DFT results

compound & case & theory & shortest bond from adsorbate Si to surface Ir [Å] \\
\hline
SiH$_2$/Ir(111), clean surface & coverage 0.98 per nm², reacted: split into SiH (on Ir) and H (on Ir), 1 Si-H bond opened & vdW-DF2 & 2.35 \\